B$_6$Nd (111) (Pm$\bar{3}$m, cubic)
functional: r²SCAN
work function φ: 4.05 eV
measured: B6Nd (Pm-3m): work function = 3.31 eV (thermionic)

half-Heusler MgPdSb (110)
functional: PBEsol
work function φ: 4.44 eV

AuHf$_2$ (001) (I4/mmm, tetragonal)
functional: r²SCAN
work function φ: 4.52 eV

Mo$_3$Nb$_4$Ti (11$\bar{2}$6) (R$\bar{3}$m, rhombohedral)
functional: PBEsol
work function φ: 3.82 eV

AuBi$_8$Pt$_3$ (10$\bar{1}$1) (R$\bar{3}$, rhombohedral)
functional: r²SCAN
work function φ: 4.25 eV

NiSr$_2$ (100) (C2/m, monoclinic)
functional: r²SCAN
work function φ: 2.67 eV

Ga$_4$Ni$_3$Rh (104) (P4/mmm, tetragonal), non-spin-polarized
functional: PBEsol
work function φ: 4.86 eV

O$_2$SrY$_2$ (103) (I4/mmm, tetragonal)
functional: r²SCAN+rVV10
work function φ: 2.82 eV

Nb4Cr2Si5 (Ibam), (100) surface
functional: r²SCAN
work function φ: 4.56 eV

In5Se8 (P-42m), (001) surface
functional: r²SCAN+rVV10
work function φ: 6.21 eV

Ce$_2$CoSi$_2$ (20$\bar{1}$) (C2/m, monoclinic)
functional: r²SCAN
work function φ: 2.87 eV

In$_5$ZnZr$_6$ (010) (Cmmm, orthorhombic)
functional: r²SCAN
work function φ: 4.00 eV

Li2LaAu (Pmmn), (102) surface
functional: r²SCAN
work function φ: 3.06 eV

B$_6$Y (110) (Pm$\bar{3}$m, cubic)
functional: r²SCAN
work function φ: 3.83 eV
measured: B6Y (Pm-3m): work function = 2.22 eV (thermionic emission)

BiRhSr (20$\bar{1}$) (P2$_1$/c, monoclinic)
functional: r²SCAN
work function φ: 3.18 eV

Bi6SnO12 (R-3), (0001) surface
functional: r²SCAN
work function φ: 5.72 eV